compound	space group	system	method	remark	(2+/1+) thermodynamic transition level above the valence band edge [eV]
Ta3N5	Cmcm	Re on Ta's site, on the 8f site with 6 N neighbours at a mean 2.09 Å	G0W0@r2SCAN + r2SCAN relaxation energies	spin-orbit coupling matters here, and is left out; less sure for a partly filled d or f shell; not converged with the cell's size; not checked against measurements	1.25